Compound	Space group	Case	Functional	Remark	Result
beta-Ga2O3	C2/m	v_O, charge +1, spin 1/2, on the O site with 3 Ga at a mean 1.91 Å, about Cs symmetry, nucleus: O with 3 Ga at 1.85 to 1.90 Å, 3.47 Å from the atom with the most spin, mean of 2 alike	hybrid DFT (HSE06)	this charge is never the stable one	p-orbital spin population in the atom's PAW sphere 0.009 electrons
amorphous TiO2 with 4.1 OH/nm²	-	reaction O-H* + MoCp2H2 → O-MoH(C5H5)2* + H2 (MoCp2H2 = bis(cyclopentadienyl)dihydridomolybdenum), cell footprint 1.46 nm², gas pressure set to 10 Pa	transition-state theory on HSE06-D3(BJ)//r2SCAN+rVV10	r2SCAN+rVV10 missed its lab check on sticking probabilities; its electronic state is in doubt; one patch of a glass that a learned potential made	log10 of net reaction events per site per second at 150 °C, disregarding competing reactions -3.5; log10 of net reaction events per site per second at 250 °C, disregarding competing reactions -0.2; log10 of net reaction events per site per second at 350 °C, disregarding competing reactions 0.8; log10 of net reaction events per site per second at 450 °C, disregarding competing reactions 0.8